Crystal & Case & Functional & Remark & Rice-Wang change in work of separation per solute atom, solute left in its as-cleaved position (negative if embrittling) [eV] \\
\hline
P at the Σ9 (114)[1-10] symmetric tilt grain boundary in bcc W & one solute atom per 0.85 nm² & RPBE & only its sign in r2SCAN was checked against measurements & -1.17 \\